DFT results

r2SCAN+rVV10 run on N-terminated Ta2N (0001) (ε-Fe2N structure)–Nb (110) interface finished: work of separation = 4.92 J/m², work of adhesion (at most twice the metal's surface energy) = 4.92 J/m², contact angle = 10.5 degrees, spacing = 1.34 Å